Simulation summary

[r2SCAN meta-GGA] Fe4 Mn1 Ti3 (P4/mmm, #123): net magnetization = 0.88 T, spin polarisation P(E_F) = -31 %